Relaxed structures from a DFT study of the gas-phase insertion NbCl5 + SiHCl → Nb(SiHCl2)Cl4

They can include metastable forms and fragments. Learned potentials proposed many of the starting structures.

The reactants' complex (6 Cl, 1 H, 1 Nb and 1 Si atoms, singlet), relaxed in ωB97X-D3(BJ):
9
pbc="F F F"
Nb 0.88 0.249 0.339
Cl 0.208 2.437 0.143
Cl -0.264 -0.057 -1.946
Cl 2.767 0.27 -0.902
Cl 0.568 -1.981 0.649
Cl 1.607 0.569 2.444
Si -2.13 0.188 -0.715
H -0.987 0.144 0.553
Cl -2.649 -1.82 -0.565
